- tetragonal Zr-Au compound Zr8Au [I4/mmm, No. 139], (100) surface, t_film = 9.6 Å: HISS E_vac − EF 3.44 eV
- rhombohedral ZnAlAsS [R3m, No. 160]: DFT (PBEsol) C13 39.96 GPa, C33 140.9 GPa, C44 32.31 GPa, VRH Poisson's ratio 0.282, polycrystalline longitudinal sound velocity 5.562 km s⁻¹, polycrystalline transverse sound velocity 3.063 km s⁻¹